weberite-type Na2NiAlF7: calculated and measured properties

Net moment: calculated: r²SCAN 0.182 μB/atom; GGA-PBEsol 0.182 μB/atom; PBE+U 0 μB/atom; HSE 0.182 μB/atom; DFT-LDA 0.182 μB/atom; optB88-vdW 0.182 μB/atom; r2SCAN+U 0 μB/atom | experiment: 0.00755 μB (saturation moment per atom, spontaneous moment, extrapolated to 0 K, magnetisation); 0.0136 μB (saturation moment per atom, spontaneous moment, extrapolated to 0 K, magnetisation)
Néel temperature: calculated: r2SCAN+U 7.8 K | experiment: 18 K (weberite)
Curie-Weiss temperature: calculated: r2SCAN+U -14 K | experiment: -24 K; -25 K (powder)